{"compound": "tetragonal SrTiO3", "space_group": "I4/mcm", "system": "aluminum–niobium defect pair (AlTi–NbTi), charge 0, atom: Nb with 6 O at 1.96 to 1.99 Å, part of the defect", "method": "PBEsol ΔSCF on r²SCAN geometries", "remark": "such values missed their lab check, which had only other elements", "Nb 3d core-level binding energy shift relative to substitutional Nb on the Ti site in charge state +1 [eV]": 0.00}
{"compound": "monoclinic HfO2", "system": "niobium–oxygen defect pair (Nb_{Hf}–O_{i}), charge -1, atom: Nb with 8 O at 1.94 to 2.44 Å, part of the defect", "method": "r²SCAN ΔSCF", "remark": "such values missed their lab check, which had only other elements", "Nb 3d core-level binding energy shift relative to substitutional Nb on the Hf site in charge state +1 [eV]": -0.81, "initial-state term of ΔE_B(Nb 3d) (reference: Nb on the Hf site, defect charge +1) [eV]": -0.74, "Nb 3d XPS shift due to final-state effects (referenced to niobium substituting for hafnium in the +1 charge state) [eV]": -0.07}